Computed values

SrAg2Al5 (Immm)
functional: mBEEF
density of states within about 0.4 eV of the Fermi energy: 0.285 states/eV per atom

tetragonal TiCo4Al5 (P4/mmm, tetragonal)
functional: HSE06
density of states within about 0.4 eV of the Fermi energy: 0.262 states/eV per atom

monoclinic Mg5Ag6Al (C2/m, monoclinic)
functional: PBEsol
density of states within about 0.4 eV of the Fermi energy: 0.267 states/eV per atom

monoclinic LaScNi2Sn2 (C2/m, monoclinic), neutral Sc vacancy defect (v_Sc), 24 atoms/cell
functional: HSE06
density of states within about 0.4 eV of the Fermi energy: 0.499 states/eV per atom

Ba2ScSnO6 (Fm-3m), Hf substituting for Sn, 1 in 4
functional: r²SCAN
density of states within about 0.4 eV of the Fermi energy: 0.723 states/eV per atom

orthorhombic Ni6CuAl5 (Immm, orthorhombic), Fe on the Ni site (Fe_Ni) (next to 6 Al, 2 Cu and 6 Ni), 16.7% Fe doping
functional: HSE06
remark: doubtful: it relaxed to a cell whose proportions differ from the given one's by over 8%
density of states within about 0.4 eV of the Fermi energy: 0.259 states/eV per atom
spin polarization around the Fermi energy: 2.68 %
net spin magnetic moment per cell: 3.485 μB
maximum local spin moment: 2.678 μB

tetragonal ordered Mn3Si0.5Ge0.5 (P4/mmm, tetragonal)
functional: r²SCAN
remark: doubtful: the cells may be in different spin or electronic states, so their differences needn't come from the stated change
density of states within about 0.4 eV of the Fermi energy: 0.611 states/eV per atom
spin polarization around the Fermi energy: 32.09 %
maximum local spin moment: 3.236 μB
ΔE_mix vs. Fm-3m Mn3Ge and Fm-3m Mn3Si: 11.75 meV/atom

Ge7Si2C3 (Cm), neutral Ge vacancy (site 1 of 7), 36-atom cell
functional: r2SCAN+SOC
density of states within about 0.4 eV of the Fermi energy: 0.091 states/eV per atom

tetragonal CoPt2Al (P4/mmm, tetragonal), neutral Co vacancy defect (v_Co), 32 atoms/cell
functional: r²SCAN
density of states within about 0.4 eV of the Fermi energy: 0.389 states/eV per atom
spin polarization around the Fermi energy: -36.05 %
net spin magnetic moment per cell: 14.22 μB
maximum local spin moment: 2.029 μB

Zr2Pd2Cu2GaAl (P-4m2), In substituting for Pd, 25% In
functional: WC
density of states within about 0.4 eV of the Fermi energy: 0.337 states/eV per atom

cubic Sc4Ir7Ge6 (Im-3m, cubic), Zn on the Ge site (Zn_Ge), sublattice concentration 1/12
functional: r²SCAN
density of states within about 0.4 eV of the Fermi energy: 0.404 states/eV per atom

tetragonal Pt2Pd (I4/mmm, tetragonal)
functional: PBEsol
density of states within about 0.4 eV of the Fermi energy: 1.553 states/eV per atom